* ordered In0.25Al0.75P in P-43m, vanadium substituting for In, alloy with an ordered atomic arrangement: r²SCAN dNN(V–P) at q = +1 2.35 Å, magnitude of the V displacement from its lattice site for defect charge +1 0.02 Å, dNN(V–P) at q = 0 2.40 Å, magnitude of the V displacement from its lattice site for defect charge 0 0.01 Å, dNN(V–P) at q = -1 2.43 Å, magnitude of the V displacement from its lattice site for defect charge -1 0.10 Å